Formula & Symmetry & System & Functional & Remark & Net moment [μB per atom] \\
\hline
orthorhombic Fe₆CoNi₅Pt₂ & Amm2 & - & r2SCAN & - & 1.72 \\
D022 VPd3 & I4/mmm & (100) surface, 7.6 Å film & BLYP & not the ground state & 0.47 \\
tetragonal Ta₅Fe & P4/mmm & (110) surface, d_slab = 4.5 Å & r2SCAN & - & 0.07 \\
monoclinic CaVAs₂O₈ & C2/m & (100) surface, d_slab = 4.0 Å & PBEsol & - & 0.08 \\
triclinic Cs₄Cu₃NiAs₄ & P1 & - & r2SCAN & - & 0.13 \\
cubic CrRu & Pm3̄m & - & LDA & - & 0.77 \\
hexagonal CoIn & P6/mmm & (101̄0) surface, d_slab = 10.4 Å & HSE06 & - & 0.87 \\
Cu2CoGeO5 & C2/m & - & HSE06 & doubtful & 0.33 \\
rhombohedral NiPtO₃ & R3̄ & (112̄0) surface, d_slab = 5.1 Å & AM05 & not the ground state & 0.25 \\
tetragonal ZrScCo₄Al₂ & P4/mmm & - & r2SCAN & - & 0.27 \\
tetragonal CrMn₂Ni₅ & I4/mmm & - & LDA & doubtful & 0.58 \\
HfNb2VN4 & P3m1 & (11-20) surface, 5.9 Å film & r2SCAN & - & 0.28 \\